rock-salt BaO in Fm-3m by r²SCANh => net magnetic moment 0.00 μB per atom
Ta₂S in Pbcm, No. 57 by r2SCAN => net magnetic moment 0.00 μB per atom
cubic antiperovskite Sr₃BiN by r²SCAN+rVV10 => net magnetic moment 0.00 μB per atom
Mg₃Ag₄ in I4/mmm, No. 139 by r2SCAN => net magnetic moment 0.00 μB per atom
Ca₂Cu₂Si₃ in Cmcm, No. 63 by r2SCAN => net magnetic moment 0.00 μB per atom
ThCo₂Ga₃ in P6/mmm, No. 191 by r2SCAN => net magnetic moment 0.28 μB per atom
TaMoTe₄ in Pmn2₁, No. 31 by r²SCAN+rVV10 => net magnetic moment 0.00 μB per atom
NaNbSe2 in P63/mmc by r²SCAN+rVV10 => net magnetic moment 0.00 μB per atom
Mn₃Si in Pm-3n, No. 223 by r2SCAN (remark: the magnetic order is undecided) => net magnetic moment 0.00 μB per atom
La₄Ir in I4₁/amd, No. 141 by optB86b-vdW => net magnetic moment 0.00 μB per atom
NaInSe₂ in I-42d, No. 122 by r²SCAN+rVV10 => net magnetic moment 0.00 μB per atom
Ca₃ZnO in R-3c, No. 167 by r²SCAN+rVV10 => net magnetic moment 0.00 μB per atom
ScIrSi in Pnma, No. 62 by r²SCAN+rVV10 => net magnetic moment 0.00 μB per atom
V2N in P-3m1 by r2SCAN => net magnetic moment 0.00 μB per atom
ThSc₂Co₉ in R-3m, No. 166 by r2SCAN => net magnetic moment 0.96 μB per atom
1T-TiTe2 in P-3m1 by r²SCAN+rVV10 => net magnetic moment 0.00 μB per atom
Cd₄BeIn₂Te₈ in I-4m2, No. 119 by r²SCAN+rVV10 => net magnetic moment 0.00 μB per atom
BaHo2NiO5 in Immm by r²SCAN+U (remark: 4f moments left out) => net magnetic moment 0.00 μB per atom
Cs₆MgS₄ in P6₃mc, No. 186 by r²SCAN+rVV10 => net magnetic moment 0.00 μB per atom
LaGaSe2 in R-3m by HSE06 => net magnetic moment 0.00 μB per atom
Sc₃PbS in Pnma, No. 62 by r2SCAN => net magnetic moment 0.00 μB per atom
BaCu₂Te₂ in Pnma, No. 62 by r²SCAN+rVV10 => net magnetic moment 0.00 μB per atom
ScHf₆N₈ in Fm-3m, No. 225 by r2SCAN => net magnetic moment 0.00 μB per atom
AgNi2TeO6 in P1 by r²SCAN+U => net magnetic moment 0.10 μB per atom